{"formula": "triclinic PbGeSi", "sg": "No. 2", "xc": "r²SCAN", "lattice parameter along the a axis [Å]": 4.183, "cell parameter along the b axis [Å]": 6.105, "c lattice constant [Å]": 7.324, "crystal density [g/cm3]": 6.298, "average nearest-neighbor distance [Å]": 2.503, "average distance between Pb and its 4 nearest neighbours [Å]": 2.766}